DFT results

According to EAM (force field), Fe3Au8 (C2/m) has a shear modulus (Hill average) of 44.49 GPa, a Young's modulus (Hill average) of 123.3 GPa, a Poisson's ratio (Hill average) of 0.386, a longitudinal speed of sound in a polycrystal of 3.735 km/s, a transverse speed of sound in a polycrystal of 1.612 km/s and an elastic Debye temperature of 218.1 K.

At the SevenNet-0 (machine-learned potential) level, CoFePdNi intermetallic (No. 10) shows a shear modulus (Hill average) of 50.21 GPa, a Young's modulus (Hill average) of 134.1 GPa, a Poisson's ratio (Hill average) of 0.335, a longitudinal speed of sound in a polycrystal of 4.614 km/s, a transverse speed of sound in a polycrystal of 2.298 km/s and an elastic Debye temperature of 333.3 K.

According to PET-OMAD-S (machine-learned potential), La2PdCu (P4/mmm) has a shear modulus (Hill average) of 11.06 GPa, a Young's modulus (Hill average) of 31.45 GPa, an elastic constant C11 of 83.97 GPa, an elastic constant C12 of 60.99 GPa, an elastic constant C13 of 59.41 GPa and an elastic constant C33 of 76.89 GPa.

According to PET-OMat-S (machine-learned potential), Y3Ru2Al intermetallic (No. 123) has a shear modulus (Hill average) of 35.68 GPa, a Young's modulus (Hill average) of 93.81 GPa, an elastic constant C11 of 144.1 GPa, an elastic constant C12 of 63.67 GPa, an elastic constant C13 of 62.96 GPa and an elastic constant C33 of 102.7 GPa.

According to MACE-MPA-0 (machine-learned potential), HfAuGa intermetallic (No. 189) has a shear modulus (Hill average) of 45.50 GPa, a Young's modulus (Hill average) of 123.1 GPa, an elastic constant C11 of 204.2 GPa, an elastic constant C12 of 108.5 GPa, an elastic constant C13 of 121.8 GPa and an elastic constant C33 of 152.9 GPa.

According to rev-vdW-DF2, molybdenum oxide tetrachloride (No. 79) has a shear modulus (Hill average) of 9.88 GPa, a Young's modulus (Hill average) of 24.17 GPa, an elastic constant C11 of 18.86 GPa, an elastic constant C12 of 9.98 GPa and an elastic constant C13 of 7.92 GPa.

According to PET-OMAD-S (machine-learned potential), Rh3Au intermetallic (No. 65) has a shear modulus (Hill average) of 113.9 GPa, a Young's modulus (Hill average) of 295.3 GPa, a Poisson's ratio (Hill average) of 0.296, a longitudinal speed of sound in a polycrystal of 5.169 km/s, a transverse speed of sound in a polycrystal of 2.783 km/s and an elastic Debye temperature of 381.4 K.

According to SevenNet-0 (machine-learned potential), BaCuZnAl (R3m) has a shear modulus (Hill average) of 16.21 GPa, a Young's modulus (Hill average) of 43.05 GPa, an elastic constant C11 of 75.25 GPa, an elastic constant C12 of 34.96 GPa, an elastic constant C13 of 26.04 GPa and an elastic constant C33 of 57.34 GPa.

According to PET-OMat-S (machine-learned potential), BeGa2SiN4 (I-42m) has a shear modulus (Hill average) of 132.0 GPa, a Young's modulus (Hill average) of 321.2 GPa, an elastic constant C11 of 300.9 GPa, an elastic constant C12 of 125.3 GPa, an elastic constant C13 of 133.3 GPa and an elastic constant C33 of 317.5 GPa.

At the MACE-MPA-0 (machine-learned potential) level, Mn2Co2Ni5 intermetallic (No. 12) shows a shear modulus (Hill average) of 88.15 GPa, a Young's modulus (Hill average) of 223.8 GPa, a Poisson's ratio (Hill average) of 0.269, a longitudinal speed of sound in a polycrystal of 5.747 km/s, a transverse speed of sound in a polycrystal of 3.229 km/s and an elastic Debye temperature of 475.7 K.

At the MACE-MPA-0 (machine-learned potential) level, CoAgCu2 intermetallic (No. 10) shows a shear modulus (Hill average) of 50.32 GPa, a Young's modulus (Hill average) of 134.0 GPa, a Poisson's ratio (Hill average) of 0.331, a longitudinal speed of sound in a polycrystal of 4.677 km/s, a transverse speed of sound in a polycrystal of 2.350 km/s and an elastic Debye temperature of 330.4 K.

At the MACE-MPA-0 (machine-learned potential) level, Ti2Nb4Ni9 intermetallic (No. 2) shows a shear modulus (Hill average) of 57.39 GPa, a Young's modulus (Hill average) of 154.7 GPa, an energy relative to the Cm order of 0.878 meV/atom, a Poisson's ratio (Hill average) of 0.348, a longitudinal speed of sound in a polycrystal of 5.482 km/s and a transverse speed of sound in a polycrystal of 2.648 km/s.